DFT results

Compound	Symmetry	Case	Method	Energy relative to the unstrained cell [meV/atom]	Uniaxial stress, positive in tension [GPa]
ordered Ge0.125Si0.875	P-43m, #215	+2.4% uniaxial strain along [111], other dimensions held	DFT-r2SCAN	7.124	4.626